First-principles data

aluminum nitride, aluminum-site germanium adjacent to aluminum-site titanium (Ge_Al–Ti_Al), charge +1, spin 1/2, about Cs symmetry, nucleus: Al with 4 N at 1.88 to 1.91 Å, 3.02 Å from the atom with the most spin
functional: DFT-HSE06
remark: the isotropic part lacks core polarization
²⁷Al principal hyperfine constant A_ii (smallest in magnitude): 19.8 MHz
principal ²⁷Al hyperfine coupling of second-largest magnitude: 20.4 MHz
largest-magnitude principal value of the ²⁷Al hyperfine tensor: 22.9 MHz